Simulation summary

With r2SCAN, we obtain for the (11-20) surface of Al3PAs2 (space group P3m1) (7.9 Å film) (remark: doubtful: it includes the strain energy of another functional's geometry) a γ_surf of 0.89 J/m².
Calculations on the (11-20) surface of CuPt-ordered Ga2AsSb (space group R3m) (4.2 Å film) with PBEsol yield a γ_surf of 0.48 J/m².
With PBEsol, we obtain for a (110)-oriented surface of GaSb-I (film thickness 17.3 Å) a γ_surf of 0.56 J/m².
Calculations on a (11-20)-oriented surface of rhombohedral Zr2CSe (space group R-3m, #166) (film thickness 5.2 Å) with PBEsol yield a γ_surf of 2.02 J/m².
As measured, K (bcc, Im-3m) has a mean surface energy of 0.149 J/m². With PBEsol, we obtain for a (110)-oriented surface of bcc K (film thickness 11.1 Å) a γ_surf of 0.11 J/m².
Calculations on the (100) surface of PtNiSi2 (space group Pmn21) (10.5 Å film) with r2SCAN (remark: doubtful: it includes the strain energy of another functional's geometry) yield a γ_surf of 1.74 J/m².
Calculations on a (11-20)-oriented surface of rhombohedral GaInAsBi (space group R3m, #160) (film thickness 8.9 Å) with WC (remark: doubtful: it includes the strain energy of another functional's geometry) yield a γ_surf of 0.44 J/m².
With LDA, we obtain for the (010) surface of K2PtS2 (space group Immm) (6.9 Å film) a γ_surf of 0.52 J/m².
Calculations on a (101)-oriented surface of tetragonal RuCuAl4 intermetallic (space group P4/mmm, #123) (film thickness 10.0 Å) with SevenNet-0 (machine-learned potential) yield a γ_surf of 1.09 J/m².
Calculations on the (001) surface of Co5Pt (space group P2/m) (18.4 Å film) with MEAM (force field) yield a γ_surf of 1.75 J/m².
Calculations on a (11-20)-oriented surface of trigonal GaAl2As2P (space group P3m1, #156) (film thickness 5.9 Å) with PET-MAD-S 1.6 (machine-learned potential) yield a γ_surf of 0.88 J/m².
With PBEsol, we obtain for a (100)-oriented surface of orthorhombic PtPdGeSi (space group Pmn2_1, #31) (film thickness 7.2 Å) a γ_surf of 1.53 J/m².